Simulation summary

| crystal | symmetry | system | theory | remark | result |
|---|---|---|---|---|---|
| trigonal MgCuSi | P31m | neutral V_Si center (next to 6 Cu and 3 Mg), periodic cell with 27 atoms | GGA-PBEsol | - | average DOS within approximately ±0.4 eV of the Fermi level 0.358 states/eV per atom |
| orthorhombic MgSnO2 | Pmm2 | Ge_Sn center (site 1 of 2), substituted fraction x = 1/6 | r2SCAN+rVV10 | - | theoretical largest eigenvalue gap in the neighborhood of the Fermi level 1.594 eV; theoretical highest occupied to lowest unoccupied eigenvalue gap 1.594 eV |
| tetragonal AgSn4 | P4/nbm | (101) slab, t_film = 8.8 Å | SOGGA | doubtful | average DOS within approximately ±0.2 eV of the Fermi level 0.384 states/eV per atom |
| trigonal Au3In4Sn2 | P3m1 | Sb_Sn center (site 1 of 2), substituted fraction x = 1/8 | SG4 | doubtful | ΔE_sub 0.4 eV |
| tetragonal Zr5TaZn4 | P4/mmm | - | GGA-PBEsol | - | average DOS within approximately ±0.2 eV of the Fermi level 0.691 states/eV per atom; Hill shear modulus 36.28 GPa; aggregate Young's modulus Y (VRH) 98.82 GPa; C11 140.4 GPa; C12 122.7 GPa; C13 102.8 GPa |
| trigonal NbSn2S6 | P-31m | isolated sheet, 1 layer thick | rVV10 | - | enthalpy of formation -0.6 eV per atom |
| trigonal Pb2CdSeTe2 | P3m1 | - | WC | - | theoretical largest eigenvalue gap in the neighborhood of the Fermi level 0.286 eV; theoretical highest occupied to lowest unoccupied eigenvalue gap 0.286 eV |
| orthorhombic La3PAs2 | Immm | (100) slab, t_film = 8.6 Å | HSE | doubtful: this k-mesh is coarse for a metal | E_vac − E_CBM 3.1 eV |
| hexagonal TiCuAl | P-6m2 | neutral Cu_Al center, periodic cell with 36 atoms | SOGGA11 | - | average DOS within approximately ±0.4 eV of the Fermi level 0.819 states/eV per atom |
| monoclinic Y2C3N6 | C2/m | - | PBEsol+SOC | - | theoretical largest eigenvalue gap in the neighborhood of the Fermi level 2.364 eV; theoretical highest occupied to lowest unoccupied eigenvalue gap 2.364 eV |
| ScAg3Zn2 | P63/mmc | (10-10) surface, 7.7 Å film | r2SCAN+D3(BJ)-ATM | - | work function φ 4.2 eV |
| NbMoS3Se | - | As substituting for Se in a sheet, 1 in 6 | r2SCAN+SOC | doubtful | work function φ 5.9 eV |
| trigonal Hf2S | P-3m1 | (11-20) slab, t_film = 8.5 Å | r2SCAN+SOC | doubtful: it includes the strain energy of another functional's geometry | surface formation energy 1.9 J/m2 |
| V2W | P63/mmc | - | MACE-MPA-0 (machine-learned potential) | - | Hill shear modulus 79.19 GPa; aggregate Young's modulus Y (VRH) 211.1 GPa; C11 327.1 GPa; C12 155.3 GPa; C13 153.0 GPa; C33 320.9 GPa |
| triclinic Ca3Ni3Ga8 | P-1 | Si_Ga center (7-fold site), substituted fraction x = 1/16 | r²SCAN | - | average DOS within approximately ±0.4 eV of the Fermi level 0.340 states/eV per atom |
| orthorhombic In2S3 | Pbam | - | rVV10 | - | reciprocal of the direction-averaged inverse hole effective mass 0.771 m₀ |
| hexagonal Nb2GaN | P63/mmc | (11-20) slab, t_film = 7.8 Å | r²SCAN | - | work function φ 3.7 eV |
| trigonal CaZnIn | P31m | neutral V_In center (next to 6 Ca and 3 Zn), relative to the pure elements, supercell of 27 atoms | OFR2 | doubtful: it includes the strain energy of another functional's geometry | formation enthalpy 0.8 eV |
| tetragonal Ta4Rh | I4/m | (110) slab, t_film = 5.0 Å | GGA-PBEsol | - | work function φ 4.2 eV |
| Ta5Nb2MoC8 | C2/m | W substituting for Nb, 1 in 4 | r²SCAN | - | cell parameter a 10.88 Å; lattice constant b 6.293 Å; lattice constant c 6.288 Å; ⟨dNN⟩ (dopant site, 6-fold coordination) 2.214 Å; per-atom volume change ΔV/V0 -0.529 % |
| Bi4Se3Te3 | Cm | - | PBEsol+D3(BJ) | doubtful: the gap is so narrow that the bands may be crossed or inverted | theoretical bandgap 0.1 eV |
| triclinic ordered PbS0.625Se0.375 | P1 | - | GGA-PBEsol | - | cell parameter a 4.229 Å; lattice constant b 9.466 Å; lattice constant c 11.18 Å |
| rhombohedral ordered GaSe0.5S0.5 | R3m | neutral V_S center, relative to the pure elements, supercell of 28 atoms | rev-vdW-DF2 | - | formation enthalpy 3.2 eV |
| tetragonal TaAu2Cu | P4/mmm | (110) slab, t_film = 8.2 Å | MS1 | - | average DOS within approximately ±0.2 eV of the Fermi level 0.682 states/eV per atom |
| orthorhombic SrAuAg | Pnma | (110) slab, t_film = 7.9 Å | r²SCAN | - | average DOS within approximately ±0.2 eV of the Fermi level 0.410 states/eV per atom |
| trigonal Zr3Ni4Si2 | P31m | neutral Ni_Zr center, relative to the pure elements, supercell of 27 atoms | MACE-MPA-0 (machine-learned potential) | - | formation enthalpy 2.2 eV |
| InGa4PAs4 | R3m | - | r2SCAN+D3(BJ)-ATM | - | reciprocal of the direction-averaged inverse hole effective mass 0.145 m₀ |
| hexagonal TaRuCo | P63/mmc | (10-10) slab, t_film = 3.6 Å | PBEsol+DMFT | - | long-time d-shell moment in the paramagnet (maximum over sites) 0.431 Bohr magnetons; maximum instantaneous local moment of a d shell 1.522 Bohr magnetons; m*/m_band 1.561 |
| orthorhombic CaMg5Ga2 | Immm | Cd_Ga center, substituted fraction x = 1/6 | DFT-LDA | doubtful: it includes the strain energy of another functional's geometry | ΔE_sub 0.2 eV |
| tetragonal Nb5VW4 | P4/mmm | (101) slab, t_film = 12.5 Å | r2SCAN+rVV10 | - | work function φ 3.9 eV |
| monoclinic Rb2BaSn2Se4 | C2/m | - | GGA-PBEsol | - | effective mass of electrons 0.29 m₀ |
| orthorhombic TaCuGe | Pnma | - | r²SCAN | - | cell parameter a 6.352 Å; lattice constant b 3.712 Å; lattice constant c 7.412 Å; ρ_calc 12.05 g/cm³; average nearest-neighbor distance 2.484 Å; shortest interatomic distance d_min 2.385 Å |